First-principles data

According to SOGGA, the (001) surface of TiRuO3 (space group P21/m, monoclinic) (13.4 Å thick) has a valence band maximum below the vacuum level of 5.09 eV. At the LDA level, the (100) surface of ScTaO4 (space group Pmn21, orthorhombic) (7.8 Å thick) shows a valence band maximum below the vacuum level of 7.72 eV. According to HSE06, the (11-20) surface of β-SrCN2 (7.9 Å thick) has a valence band maximum below the vacuum level of 4.80 eV. According to LDA, the (110) surface of zinc-blende CdSe (space group F-43m, cubic) (4.3 Å thick) has a valence band maximum below the vacuum level of 5.81 eV. As measured, CdSe (wurtzite, P63mc) has an ionisation energy of 6.62 eV ((110) face, photothreshold). At the PBEsol level, the (100) surface of Cd3Hg2SeTe4 (space group Imm2) (4.6 Å film) shows a valence band maximum below the vacuum level of 5.22 eV. According to r²SCAN, the (100) surface of Cs3ReO4 (space group I-42m) (13.4 Å film) has a valence band maximum below the vacuum level of 2.93 eV. At the r²SCAN level, the (11-20) surface of Y2LuScO6 (space group P-6m2) (7.2 Å film) shows a valence band maximum below the vacuum level of 4.81 eV. At the HSEsol level, the (001) surface of Cs2CaF4 (space group I4/mmm, tetragonal) (14.7 Å thick) shows a valence band maximum below the vacuum level of 7.36 eV. According to r²SCAN, the (001) surface of SrGeN2 (space group P21/c, monoclinic) (13.1 Å thick) has a valence band maximum below the vacuum level of 3.35 eV. At the GAM level, the (11-20) surface of ordered Cd0.6Zn0.4S0.4Te0.6 (space group R3m, rhombohedral) (8.5 Å thick) shows a valence band maximum below the vacuum level of 5.38 eV. According to PBEsol, the (11-20) surface of Al4P2AsSb (space group P3m1) (10.0 Å film) has a valence band maximum below the vacuum level of 5.02 eV. At the HISS level, the (100) surface of TlNbOF4 (space group C2, monoclinic) (13.9 Å thick) shows a valence band maximum below the vacuum level of 9.08 eV. At the r²SCAN level, the (100) surface of SrB2C2 (space group P4/mbm, tetragonal) (13.5 Å thick) shows a valence band maximum below the vacuum level of 4.14 eV. According to r2SCAN+D3(BJ)-ATM, the (11-20) surface of KLaS2 (space group R-3m, rhombohedral) (10.6 Å thick) has a valence band maximum below the vacuum level of 4.48 eV. According to HSE06, the (100) surface of Sr2Cu2CoO2S2 (space group I4/mmm, tetragonal) (5.7 Å thick) (remark: doubtful) has a valence band maximum below the vacuum level of 3.94 eV. According to r2SCAN+D4+SOC, the (110) surface of BaPo (space group Fm-3m, cubic) (12.5 Å thick) has a valence band maximum below the vacuum level of 3.41 eV. At the HSE06 level, the (100) surface of SrGeV2O8 (space group C2/m, monoclinic) (4.2 Å thick) shows a valence band maximum below the vacuum level of 7.46 eV. According to PBEsol, the (11-20) surface of CaBi2O6 (space group P-31m, trigonal) (8.3 Å thick) has a valence band maximum below the vacuum level of 7.15 eV. At the EV93 level, the (11-20) surface of Al4PAsSb2 (space group P3m1) (8.3 Å film) shows a valence band maximum below the vacuum level of 4.82 eV. At the HSE06 level, the (11-20) surface of rhombohedral In2O3 (11.0 Å thick) shows a valence band maximum below the vacuum level of 7.55 eV. Experimentally, In2O3 (Ia-3) has an ionisation energy of 8.15 eV. At the HSE06 level, the (001) surface of Sc2Se3 (space group Fddd, orthorhombic) (5.7 Å thick) shows a valence band maximum below the vacuum level of 5.68 eV. According to r²SCAN, the (010) surface of Sc2Ge2Te5 (space group Cm, monoclinic) (8.8 Å thick) has a valence band maximum below the vacuum level of 5.01 eV. At the r²SCAN level, the (100) surface of BaNiO2 (space group Cmcm, orthorhombic) (5.6 Å thick) shows a valence band maximum below the vacuum level of 2.45 eV. At the r2SCAN+D3(BJ) level, a two-dimensional structure of HfTeSe4 shows a valence band maximum below the vacuum level of 5.79 eV.